{"compound": "B2 VFe", "system": "under biaxial strain of -1% in the (001) plane", "method": "PET-OMat-S (machine-learned potential)", "strain energy per atom [meV atom⁻¹]": 1.016, "mean in-plane stress σ∥ (positive = tensile) [GPa]": -1.484}
{"compound": "ScGaO3", "space_group": "C2/m", "system": "under biaxial strain of -1.2% in the (010) plane", "method": "GGA-PBE", "strain energy per atom [meV atom⁻¹]": 3.307, "mean in-plane stress σ∥ (positive = tensile) [GPa]": -3.353}
{"compound": "SnBiSbTe4", "system": "sheet, +2% biaxial strain in its plane", "method": "GGA-PBEsol", "strain energy per atom [meV atom⁻¹]": 5.510, "average in-plane stress (tensile positive) [N/m]": 1.840}
{"compound": "GeSiO4", "space_group": "C2", "system": "+4.5% strain along [001], no Poisson relaxation", "method": "CHGNet 0.3.0 (machine-learned potential)", "strain energy per atom [meV atom⁻¹]": 3.036, "applied uniaxial stress (σ > 0 for tension) [GPa]": 1.226}
{"compound": "Ge2SSe", "system": "sheet, -1% biaxial strain in its plane", "method": "PET-MAD-S 1.6 (machine-learned potential)", "remark": "doubtful: it relaxed to a cell whose proportions differ from the given one's by over 8%", "strain energy per atom [meV atom⁻¹]": 1.250, "average in-plane stress (tensile positive) [N/m]": -0.481}
{"compound": "HfTiS4", "space_group": "I-4m2", "system": "under biaxial strain of +0.5% in the (100) plane", "method": "r2SCAN meta-GGA", "strain energy per atom [meV atom⁻¹]": 0.318, "mean in-plane stress σ∥ (positive = tensile) [GPa]": 0.644}
{"compound": "PtNi3", "space_group": "Pmmm", "system": "ε_[010] = +1.6%, uniaxial", "method": "PET-OMat-S (machine-learned potential)", "strain energy per atom [meV atom⁻¹]": 1.296, "applied uniaxial stress (σ > 0 for tension) [GPa]": 2.192}
{"compound": "magnesium monoxide", "space_group": "Fm-3m", "system": "ε_[110] = -1.5%, uniaxial", "method": "CHGNet 0.3.0 (machine-learned potential)", "strain energy per atom [meV atom⁻¹]": 1.367, "applied uniaxial stress (σ > 0 for tension) [GPa]": -3.166}
{"compound": "ZrTi5N6", "space_group": "C2/m", "system": "+2.4% strain along [010], no Poisson relaxation", "method": "GFN1-xTB (tight binding)", "strain energy per atom [meV atom⁻¹]": 7.440, "applied uniaxial stress (σ > 0 for tension) [GPa]": 8.390}
{"compound": "3C-SiC", "space_group": "F-43m", "system": "+2.4% uniaxial strain along [110]", "method": "MACE-MPA-0 (machine-learned potential)", "strain energy per atom [meV atom⁻¹]": 7.339, "applied uniaxial stress (σ > 0 for tension) [GPa]": 9.238}
{"compound": "TiS2", "space_group": "P-3m1", "system": "+3% biaxial strain in the (0001) plane", "method": "r2SCAN+rVV10", "strain energy per atom [meV atom⁻¹]": 17.75, "mean in-plane stress σ∥ (positive = tensile) [GPa]": 4.957}
{"compound": "ScCu2InO4", "space_group": "P2/m", "system": "-4.5% uniaxial strain along [100], other dimensions held", "method": "GGA-PBEsol", "strain energy per atom [meV atom⁻¹]": 16.73, "applied uniaxial stress (σ > 0 for tension) [GPa]": -8.834}
{"compound": "Al3BSb4", "space_group": "P-43m", "system": "ε_[001] = -3%, uniaxial", "method": "GGA-PBE", "strain energy per atom [meV atom⁻¹]": 4.588, "applied uniaxial stress (σ > 0 for tension) [GPa]": -1.791}
{"compound": "FePdNi", "space_group": "Imm2", "system": "-2% uniaxial strain along [010]", "method": "MACE-MPA-0 (machine-learned potential)", "strain energy per atom [meV atom⁻¹]": 1.235, "applied uniaxial stress (σ > 0 for tension) [GPa]": -1.336}
{"compound": "MoPt", "space_group": "P-6m2", "system": "under biaxial strain of -2% in the (0001) plane", "method": "PET-OMat-S (machine-learned potential)", "strain energy per atom [meV atom⁻¹]": 15.30, "mean in-plane stress σ∥ (positive = tensile) [GPa]": -8.150}
{"compound": "TiRuO3", "space_group": "R3c", "system": "under biaxial strain of -1% in the (0001) plane", "method": "MACE-MPA-0 (machine-learned potential)", "strain energy per atom [meV atom⁻¹]": 1.162, "mean in-plane stress σ∥ (positive = tensile) [GPa]": -1.748}